Calculated properties

r²SCAN run on KGaTe2 [I4/mcm] finished: highest zone-centre vibration of the computed cell = 226.6 cm⁻¹
optB88-vdW run on PtCu2Al [Pmm2] finished: energy of formation = -0.4 eV per atom
r²SCAN run on Li4BaSb2 [R-3m] finished: calculated band gap = 0.9 eV
LDA run on Cd2ScZn [F-43m] finished: volume = 18 Å³ per atom